First-principles data

Q: What does isotropic Eliashberg theory in r2SCAN give for La2Rh3PdGe4 (No. 115)?
A: The Tc (isotropic Migdal–Eliashberg) is 6.4 K.

Q: What does DFT-HSE06 give for HfW2O8 (C2/c)?
A: The calculated Eg is 4.45 eV.

Task: estimate the DFT-r2SCAN result for Rb2UWSb2O12 (C2/m).
Answer: modulus of elasticity in shear 73 GPa and Young's modulus 177 GPa

Q: What does DFT-r2SCAN give for ScNiZn (No. 63)?
A: The enthalpy of formation is -0.48 eV atom⁻¹.

Q: What does r2SCAN+rVV10 give for a (01-15) slab of TlAgBi2Se4 (No. 166)?
A: The specific surface energy is 0.46 J m-2.

Task: estimate the DFT-r2SCAN result for RaSrCu4O8 (No. 47).
Answer: r2SCAN Boltzmann-transport lattice thermal conductivity κl along the best-conducting direction at 300 K 21.46 W/m-K

Q: What does r2SCANh give for SrCaTaN3 (No. 9)?
A: The calculated Eg is 3.67 eV.

Task: estimate the DFT-PBEsol result for Cs2Ag3 (No. 164).
Answer: mean atomic volume 43.2 Å3/atom

Task: estimate the Boltzmann equation in PET-MAD, on a structure that the potential relaxed and DFT didn't result for CaSiN2 (No. 19) (temperature: 300).
Answer: proportion of lattice thermal conductivity due to interband phonon tunnelling at 300 K (Boltzmann transport, machine-learned interatomic potential) 6.71 %, τ_4ph⁻¹/τ_tot⁻¹ for heat-carrying phonons at T = 300 K (machine-learned potential, Boltzmann equation) 4.9 %, MLIP-BTE mean free path Λ50 at 50% thermal conductivity accumulation at 300 K 27.8 nm, aa component of the lattice thermal conductivity tensor at 300 K (phonon Boltzmann equation, ML interatomic potential) 8.09 W/m-K, κL along b at 300 K (BTE, MLIP) 6.30 W/m-K and lattice thermal conductivity along the c axis at 300 K (BTE, MLIP) 6.90 W/m-K

Task: estimate the r2SCAN+rVV10 result for the (301) surface of RbAlTe2 (I4/mcm).
Answer: specific surface energy 0.37 J m-2

Q: What does perturbation theory (r2SCAN) give for cubic perovskite LiBaH3 (temperature: 900, bands: hse06, carriers: holes, doping: 19)?
A: The AMSET input high-frequency relative permittivity is 4.5.

Task: estimate the DFT-r2SCAN result for the (20-1) surface of V4NiB4 (C2/m) (no spin).
Answer: specific surface energy 3.62 J m-2